Computed values

With r2SCAN+rVV10, we obtain for CuSbTe (C2/m) a magnetization M of 0.00 Bohr magnetons per atom.
With r2SCAN, we obtain for LiEr3Ir2 (P4/mmm) (remark: 4f moments left out) a magnetization M of 0.00 Bohr magnetons per atom.
Calculations on BaSiF6 (R-3m) with HSE06 yield a magnetization M of 0.00 Bohr magnetons per atom.
With r2SCAN, we obtain for Li2Cu4S3 (C2/m) a magnetization M of 0.00 Bohr magnetons per atom.
With r2SCAN, we obtain for Rb3V5O14 (P31m) a magnetization M of 0.00 Bohr magnetons per atom.
With r2SCAN, we obtain for ZrFe15P64 (C2) a magnetization M of 0.00 Bohr magnetons per atom.
Calculations on GaIrO4 (P21/c) with r2SCAN yield a magnetization M of 0.00 Bohr magnetons per atom.
Calculations on Ti6MnRu5 (Immm) with r2SCAN yield a magnetization M of 0.00 Bohr magnetons per atom.
Calculations on SnSb2Te4 (R-3m) with vdW-DF-cx yield a magnetization M of 0.00 Bohr magnetons per atom.
Calculations on NbZn (Fd-3m) with r2SCAN yield a magnetization M of 0.00 Bohr magnetons per atom.
Calculations on BaPt5Si2 (Immm) with r2SCAN yield a magnetization M of 0.00 Bohr magnetons per atom.
With r2SCAN+rVV10, we obtain for Ba2NF (R-3m) a magnetization M of 0.00 Bohr magnetons per atom.